Simulation summary

DFT (LDA) run on K2PtH4 (P42/mnm), (100) surface, 8.3 Å film finished: ionization potential (IP) = 4.99 eV
AM05 run on In2W3O12(100) surface (Pbcn), film 13.5 angstroms in thickness finished: ionization potential (IP) = 7.88 eV